Simulation summary

Ga₄N₃P, (11-20) thin film, ~8 Å thick, indexed on the ordered crystal's axes, outermost P replaced by As
functional: HSE12
computed minimum direct energy gap: 1.533 eV